According to PBEsol, a (001) film of InSe (about 9 Å thick, with Ga for the outermost In) has a mean distance to the nearest neighbour of 2.658 Å, a height between the outermost atoms of 5.358 Å and a distance from a replaced site to the nearest atom of the rest of the film of 2.637 Å. At the r2SCAN level, the (101) surface plane of bct Sn in I4/mmm (15.4 Å film) shows a mean distance to the nearest neighbour of 3.192 Å, a distance between the film's outermost nuclei of 12.38 Å and a shortest distance between two atoms of 3.148 Å.